[DFT (PBE)] fcc Th, (331) slab: surface energy per unit area = 1.21 J m⁻²
[DFT (r2SCAN)] Dy2TeO6 in P321: average surface energy of the equilibrium crystal shape = 1.30 J m⁻², flatness of the Wulff construction = 1.06, elongation of the equilibrium crystal habit = 1, sphericity (Wulff construction) = 0.94, 5 nm particle formation energy = -2.657 eV/atom